the reaction IrCl(CO)3* + Si* → Ir(CO)3* + SiCl* on Ir(111) was studied in optB88-vdW//rev-vdW-DF2 (remark: this method puts whole depositions too far uphill), where its reaction energy for separately adsorbed reactants and products equals -0.72 eV.

cyclo[C(CH₂CH₃)CH₂CH₂CH₂CH₂]* + * → cyclo[C(CH₂CH₃)CH₂CH₂CH₂CH]* + H* on NiAl(110) (Al/Ni-terminated) was studied in RPBE//rev-vdW-DF2 (remark: not checked against measurements), where its reaction energy for separately adsorbed reactants and products equals -0.49 eV.

Within optB88-vdW//r2SCAN+rVV10, the reaction [C2H5O]* + HfCl4 → Cl* + [C2H5O]HfCl3 at a full inhibitor layer of ethanol (bound by EtOH → C2H5O* + ½ H2; 6.7 per nm²) on clean W(110) surface (1.48 nm² cell) (remark: not checked against measurements) is found to have a final-state energy with products adsorbed, relative to reactants at infinite separation of -1.10 eV.

Within optB88-vdW//rev-vdW-DF2, the reaction TiCpNCl2* → TiNCl2* + (Cp)* on N/Ti-terminated TiN(100) (remark: this method puts whole depositions too far uphill) is found to have a reaction energy for separately adsorbed reactants and products of -0.17 eV.

The reaction O-H* + Hf(NMe2)4 → O-Hf(NMe2)3* + HNMe2 (Hf(NMe2)4 = tetrakis(dimethylamido)hafnium) at a full inhibitor layer of 3-hexyne (bound by hexyne + H* → C6H11*; 2.7 per nm²), less one molecule per cell, on amorphous TiO₂ with 4.1 OH/nm² (1.46 nm² cell) was studied in r2SCAN+rVV10 (remark: not checked against measurements; one patch of a glass that a learned potential made; the separated products may be too high), where its reaction energy from the separated reactants to the separated products equals -1.77 eV.

Within r2SCAN+rVV10//rev-vdW-DF2, CH₃N(CH₃)CH₂C(CH₃)(O)O(ads) → CH₃N(CH₃)CHC(CH₃)(O)O(ads) + H(ads) on the Cu(111) surface (remark: not checked against measurements) is found to have a reaction energy for separately adsorbed reactants and products of 0.76 eV.

Within r2SCAN+rVV10//rev-vdW-DF2, CH₂* dissociation into CH* and H* on the Si-terminated C49-TiSi₂(021) surface (a < c < b) (remark: not checked against measurements) is found to have a reaction energy for separately adsorbed reactants and products of -0.45 eV.

Within optB88-vdW//r2SCAN+rVV10, the reaction NH2* + BuPO3H2 → O2P(OH)Bu* + NH3 (BuPO3H2 = butylphosphonic acid) on AlN(0001) surface terminated by NH₂ on three quarters of the top Al and by NH₃ on the remaining quarter (1.00 nm² cell) (remark: not checked against measurements; the polar slab has an unscreened field) is found to have a reaction energy from the separated reactants to the separated products of -1.21 eV.

splitting of SiCl₂CH₃* into CH₃* + SiCl₂* on the mixed cobalt/silicon-terminated CoSi(100) surface was studied in optB88-vdW//rev-vdW-DF2 (remark: not checked against measurements), where its reaction energy for separately adsorbed reactants and products equals 0.55 eV.

The reaction [C4H10O3P]H* + HfI4 → [C4H10O3P]HfI3* + HI at a full inhibitor layer of butylphosphonic acid (bound by BuPO3H2 + OH* → PC4H10O3* + H2O; 3.3 per nm²) on amorphous HfO₂ with 6.7 OH/nm² (1.19 nm² cell) was studied in r2SCAN+rVV10 (remark: not checked against measurements; one patch of a glass that a learned potential made), where its final-state energy with products adsorbed, relative to reactants at infinite separation equals -0.81 eV and its reaction energy from the separated reactants to the separated products equals -0.33 eV.

The reaction NH2* + CF3C2H4SH → C3H4F3S* + NH3 on amorphous Si3N4 with 4.3 NH2 and 4.3 NH per nm² (1.16 nm² cell) was studied in HSE06-D3(BJ)//r2SCAN+rVV10 (remark: not checked against measurements; its edge-sharing tetrahedra may be unusually reactive; one patch of a glass that a learned potential made; the slab has a lower form), where its final-state energy with products adsorbed, relative to reactants at infinite separation equals -1.00 eV, its reaction energy from the separated reactants to the separated products equals -0.45 eV and its by-product desorption energy equals 0.55 eV.

Within optB88-vdW//r2SCAN+rVV10, the reaction HfCp2Cl2 → C10H9Cl2Hf* + H* (by C-H scission; HfCp2Cl2 = dichlorobis(cyclopentadienyl)hafnium) on clean Ru(0001) surface (1.01 nm² cell) (remark: not checked against measurements; other bonds change too) is found to have an energy of the adsorbed products relative to the separated reactants, with surface annealing of -1.90 eV.

Within RPBE//rev-vdW-DF2, the reaction SiHCl2* → SiHCl* + Cl* on Si-terminated ZrSi2(021) (axes c < a < b) (remark: not checked against measurements) is found to have a reaction energy for separately adsorbed reactants and products of -0.53 eV.

Within RPBE//rev-vdW-DF2, the reaction acac* + CH3OH* → Hacac* + CH3O* on Pt(111) (Hacac: acetylacetone (enol), acac: acetylacetonate) (remark: not checked against measurements) is found to have a reaction energy for separately adsorbed reactants and products of 0.55 eV.

The reaction SiH2(g) → SiH2* (addition to dangling bonds; the Si atom bridges the two sites) at the two atoms of one dimer (bare Si and bare Si) on clean Si(001)-2×1 (2.36 nm² cell) was studied in HSE06-D3(BJ)//r2SCAN+rVV10 (remark: not checked against measurements; a structure isn't fully relaxed), where its reaction energy with the separated reactants as the zero of energy, to the product equals -3.66 eV.

Within optB88-vdW//rev-vdW-DF2, the decomposition of adsorbed Ti(CH₃CH(CH₂)CH₃)Cl₃ to adsorbed TiCl₃ and CH₃CH(CH₂)CH₃ on the aluminum-terminated (110) surface of γ-TiAl (remark: this method puts whole depositions too far uphill) is found to have a reaction energy for separately adsorbed reactants and products of 0.33 eV.

Within optB88-vdW//rev-vdW-DF2, the reaction Mo((CH3)3CN)2(N(CH3)2)2* + O* → Mo((CH3)3CN)2(CH3NCH2)(N(CH3)2)* + OH* on Mo(321) (remark: this method puts whole depositions too far uphill) is found to have a reaction energy for separately adsorbed reactants and products of -0.55 eV.

dissociation of adsorbed CH₃CH₂CH₂C into CH₃CH₂CHC* and H* on Al-terminated RuAl(100) was studied in optB88-vdW//rev-vdW-DF2 (remark: not checked against measurements), where its reaction energy for separately adsorbed reactants and products equals 0.05 eV.

Within rev-vdW-DF2 on r2SCAN+rVV10 geometries, the reaction Si-F + HCl → Si-Cl + HF of one molecule with one Si-F bond in fluorosilicate glass (SiOF) with 7% F (modelled as Si36F8O68) (at one 1.58 Å bond picked as typical, with the attacked Si bonded to F at 1.58, O at 1.60, O at 1.60 and O at 1.62 Å, and the leaving F to 1 Si) (remark: the same calculation in r2SCAN+rVV10 missed its lab check on reaction energies; the glass is a bond-switching model) is found to have a reaction energy ΔE (from the isolated molecule and bare glass, byproduct released as gas, negative if favorable) of 0.59 eV.

Within optB88-vdW//rev-vdW-DF2, Al–ligand bond cleavage in adsorbed Al(N(CH₃)₂)3Cl yielding surface-bound Al(N(CH₃)₂)2Cl and N(CH₃)₂ fragments on Al-terminated Al₃Ta(110) (remark: this method puts whole depositions too far uphill) is found to have a reaction energy for separately adsorbed reactants and products of -0.92 eV.

Within RPBE//rev-vdW-DF2, the fragmentation of adsorbed CH₂NH into CH₂ and NH adspecies on Si-terminated NiSi₂(111) (remark: not checked against measurements) is found to have a reaction energy for separately adsorbed reactants and products of 0.59 eV.

The reaction Si-H* + Hf(NMe2)4 → Si-NMe2* + HfH(NMe2)3 (Hf(NMe2)4 = tetrakis(dimethylamido)hafnium) on 4H-SiC(0001), with one H on each top Si atom (0.98 nm² cell) was studied in r2SCAN+rVV10 (remark: not checked against measurements; on the hexagonally stacked one of this polytype's two terraces), where its reaction energy from the separated reactants to the separated products equals 0.81 eV.

SiH₂Br₂(a) → SiH₂Br(a) + Br(a) on the Si-terminated (112) face of the tetragonal polymorph of MoSi₂ was studied in rev-vdW-DF2 (remark: not checked against measurements), where its reaction energy for separately adsorbed reactants and products equals -1.27 eV.

The reaction MoOF4 → MoOF3* + F* (opening one of the surface's Si-O bonds) on methylated amorphous SiO₂ with 2.8 Si-CH₃/nm² and 1.4 OH/nm² (model of SiOCH) (1.45 nm² cell) was studied in rev-vdW-DF2//r2SCAN+rVV10 (remark: not checked against measurements; one patch of a glass that a learned potential made; the slab may have a lower form), where its final-state energy with products adsorbed, relative to reactants at infinite separation equals 0.08 eV.

the reaction cyclo[C(CH2)CCHCHCH]* → cyclo[C(CH)CCHCHCH]* + H* on Si-terminated PtSi(011) (axes b < a < c) was studied in r2SCAN+rVV10//rev-vdW-DF2 (remark: not checked against measurements), where its reaction energy for separately adsorbed reactants and products equals -0.25 eV.

the elementary step Cp2ScCl_ads + AlH(CH₃)₂_ads → Cp2Sc_ads + AlH(CH₃)₂Cl_ads on the Al/Sc-terminated (111) facet of Al₃Sc was studied in rev-vdW-DF2 (remark: this method puts whole depositions too far uphill), where its reaction energy for separately adsorbed reactants and products equals 0.09 eV.

Within rev-vdW-DF2, N₂(ads) → 2 N(ads) on mixed-terminated (Al/Rh) RhAl(110) (remark: not checked against measurements) is found to have a reaction energy for separately adsorbed reactants and products of 0.64 eV.

Hf(NH₃)(ads) → Hf(NH₂)(ads) + H(ads) on HfN(100) with mixed Hf/N termination was studied in rev-vdW-DF2 (remark: this method puts whole depositions too far uphill; the program warned about an electronic state), where its reaction energy for separately adsorbed reactants and products equals -1.42 eV.

Within ωB97M-V//r2SCAN+rVV10, the reaction O-H* + Ru(EtCp)2 → O-Ru(EtCp)* + EtCpH (Ru(EtCp)2 = bis(ethylcyclopentadienyl)ruthenium) at a full inhibitor layer of butylphosphonic acid (bound by BuPO3H2 + OH* → PC4H10O3* + H2O; 4.7 per nm²), less one molecule per cell, on amorphous Ta₂O₅ with 4.7 OH/nm² (1.27 nm² cell) (remark: not checked against measurements; one patch of a glass that a learned potential made; the reference layer relaxed to a lower form; the separated products may be too high; the slab has a lower form) is found to have a reaction energy from the separated reactants to the separated products of 1.77 eV.

Within optB88-vdW//r2SCAN+rVV10, the reaction Ru(EtCp)(NC4H4) → C11H12NRu* + H* (by C-H scission; Ru(EtCp)(NC4H4) = (ethylcyclopentadienyl)(pyrrolyl)ruthenium) on amorphous MoO3 with 4.1 OH per nm² (a model of molybdenum's native oxide) (1.46 nm² cell) (remark: not checked against measurements; one patch of a glass that a learned potential made) is found to have a final-state energy with products adsorbed, relative to reactants at infinite separation of -0.90 eV.

the reaction Zn(C2H5)(hfac)* → Zn(hfac)* + C2H5* on Rh(111) (hfac: hexafluoroacetylacetonate) was studied in r2SCAN+rVV10//rev-vdW-DF2 (remark: this method puts whole depositions too far uphill; the slab's lower magnetic state isn't used), where its reaction energy for separately adsorbed reactants and products equals -0.11 eV.

the reaction Si2* → 2 Si* on Si-terminated Mo3Si(110) was studied in optB88-vdW//rev-vdW-DF2 (remark: not checked against measurements), where its reaction energy for separately adsorbed reactants and products equals -0.02 eV.